DFT results

[r2SCAN meta-GGA] alpha-W2HoKO8, at 600 K: κL along a = 1.5 W/m·K, lattice contribution to the b-axis thermal conductivity = 1.2 W/m·K, lattice thermal conductivity κl in the c direction = 2.0 W/m·K
[HSE06 with spin–orbit coupling] BaSi7P10 in P1: intrinsic carrier concentration ni at T = 900 K = 3e+16 per cm³
[HSE06 with spin–orbit coupling] InAsSe3 in C2/m, holes: largest ratio of power factor to scattering time at 300 K = 18 ×10¹⁰ W/(m K² s), largest ratio of power factor to scattering time at 600 K = 27 ×10¹⁰ W/(m K² s), largest ratio of power factor to scattering time at 900 K = 35 ×10¹⁰ W/(m K² s)
[r2SCAN meta-GGA] trigonal MgCaSrF6 in P-31c (remark: without LO-TO splitting): highest Γ-point phonon frequency = 510 cm-1
[r2SCAN meta-GGA] trigonal Gd2CF2 in P-3m1, at 300 K: κL ∥ a (within one 100 nm grain) = 4.8 W/m·K, lattice thermal conductivity κL of an individual 100 nm crystallite along the b axis = 4.8 W/m·K, phonon thermal conductivity in the c direction inside one 100 nm grain = 3.0 W/m·K
[r2SCAN+rVV10] cubic Ca3P2 in Ia-3, at 600 K: 50% thermal conductivity accumulation frequency = 47 cm-1, 90% thermal conductivity accumulation frequency = 133 cm-1
[r2SCAN and HSE06] monoclinic MgAgP2O7 in C2: ν of the strongest IR band = 1003 cm-1, infrared intensity IIR of the strongest IR-active phonon = 3098 km/mol, summed IR intensity ΣI_IR = 10013 km/mol, highest LO frequency of the IR-active modes = 1246 cm-1
[HSE06 hybrid DFT] CsNdTa2O7 in P4/mmm, holes: absolute Seebeck coefficient S(T = 600 K) at doping level N = 1e+18 cm⁻³ = 753 μV K⁻¹, absolute Seebeck coefficient S(T = 600 K) at doping level N = 1e+19 cm⁻³ = 555 μV K⁻¹, absolute Seebeck coefficient S(T = 600 K) at doping level N = 1e+20 cm⁻³ = 357 μV K⁻¹, absolute Seebeck coefficient S(T = 600 K) at doping level N = 1e+21 cm⁻³ = 168 μV K⁻¹
[r2SCAN meta-GGA] orthorhombic Be2PN3 in Cmc21: dimensionless Fröhlich coupling strength for electrons = 0.900, Eb (electron polaron) = 119 meV, conduction-band polaron mass = 0.68 m₀, Fröhlich electron-phonon coupling parameter for holes = 1.21, Eb (hole polaron) = 160 meV, effective mass of the hole polaron = 1.3 m₀
[HSE06 with spin–orbit coupling] orthorhombic PbSr2O4 in Pbam, n-type carriers: absolute Seebeck coefficient S(T = 900 K) at doping level N = 1e+18 cm⁻³ = -522 μV K⁻¹, absolute Seebeck coefficient S(T = 900 K) at doping level N = 1e+19 cm⁻³ = -326 μV K⁻¹, absolute Seebeck coefficient S(T = 900 K) at doping level N = 1e+20 cm⁻³ = -147 μV K⁻¹
[r2SCAN with spin–orbit coupling] cubic BiPtSc in F-43m, n-type carriers (remark: The undoped crystal's own electrons and holes change the coefficient by 10 μV/K or more up to 10¹⁹ per cm³ at 300 K, up to 10²⁰ at 600 K and up to 10²⁰ at 900 K, and the second set's often at heavier doping and lower temperature too. Those values hang on the gap, and on giving electrons and holes the same relaxation time. HSE06 gives these bands no gap): absolute Seebeck coefficient S(T = 300 K) at doping level N = 1e+18 cm⁻³ = -9 μV K⁻¹, absolute Seebeck coefficient S(T = 300 K) at doping level N = 1e+19 cm⁻³ = -94 μV K⁻¹, absolute Seebeck coefficient S(T = 300 K) at doping level N = 1e+20 cm⁻³ = -68 μV K⁻¹, absolute Seebeck coefficient S(T = 300 K) at doping level N = 1e+21 cm⁻³ = -48 μV K⁻¹
[HSE06 with spin–orbit coupling] RbCu2VS4 in Ama2, holes: absolute Seebeck coefficient S(T = 600 K) at doping level N = 1e+18 cm⁻³ = 740 μV K⁻¹, absolute Seebeck coefficient S(T = 600 K) at doping level N = 1e+19 cm⁻³ = 542 μV K⁻¹, absolute Seebeck coefficient S(T = 600 K) at doping level N = 1e+20 cm⁻³ = 347 μV K⁻¹, absolute Seebeck coefficient S(T = 600 K) at doping level N = 1e+21 cm⁻³ = 168 μV K⁻¹